First-principles data

Al2InN3 [Cmc2_1] by DFT (PBE) → calculated largest energy gap near the Fermi level 2.160 eV, calculated highest occupied to lowest unoccupied eigenvalue gap 2.160 eV
GaBP2 [P-4m2], Fe substituting for Ga, 1 in 8 by rSCAN → total magnetic moment per cell 3 μB, maximum local spin moment 2.294 μB
ordered Mg0.4Zn0.6Te [R3m], P substituting for Te (P_Te) (site 4 of 5), substitution level 1/20 by DFT (r2SCAN) (remark: doubtful: it includes the strain energy of another functional's geometry) → substitution energy E_sub 1.95 eV
(111)-oriented B32 LiZn surface, film thickness 10.7 Å by DFT (PBE) → work function Φ 2.80 eV
ZrS2, neutral vacant Zr site (Va_Zr) in a sheet, cell size N_atoms = 36 by DFT (LDA) → thickness t measured between outermost atomic centres 2.910 Å, mean outward NN displacement Δr around the defect -0.061 Å, maximum host-atom displacement 0.108 Å
Sc4O3Se2S [C2] by DFT (PBE) → shortest interatomic distance 2.166 Å
(11-20)-oriented MgCdSSe surface [P3m1], film thickness 8.3 Å by revPBE → calculated VBM–CBM gap 2.47 eV
(100)-oriented MnFePdNi surface [Ama2], film thickness 8.6 Å by DFT (PBE) → magnetic moment 2.00 μB per atom
TaTi3Si4 [Pmmm], Sn substituting for Ta (Sn_Ta), substitution level 1/4 by DFT (PBEsol) → unit-cell parameter a 3.624 Å, b lattice parameter 4.330 Å, unit-cell parameter c 7.524 Å, average distance from the dopant site to its 12 nearest neighbors 2.864 Å, ΔV/V (per-atom volumes) 1.966 %
(100)-oriented TaNbO5 surface [Pmn2_1], film thickness 7.7 Å by PBE+rVV10L (remark: doubtful: it includes the strain energy of another functional's geometry) → γ_surf 0.74 J m⁻²
C15 Laves phase TaV2, W substituting for Ta (W_Ta), substitution level 1/8 by DFT (PBEsol) → near-Fermi-level density of states (DOS, window half-width ≈ 0.4 eV) 1.250 states/eV per atom
KRbWCl6 [F-43m] by PET-MAD-S 1.6 (machine-learned potential) (remark: doubtful: the cell and its end members may not have kept one structure) → mixing enthalpy with respect to Fm-3m Rb2WCl6 and Fm-3m K2WCl6 1.341 meV atom⁻¹